Computed values

ωB97X-D3(BJ) run on abstraction In(CH3)3(g) + O(g) → In(CH2)(CH3)2(g) + OH(g) finished: In Hirshfeld charge (first product) = 0.58 e, r_O–H (new bond in product 2) = 0.98 Å, MBO(O–H) for the new bond in the second product = 0.99, Hirshfeld partial charge q(O) in the second product = -0.17 e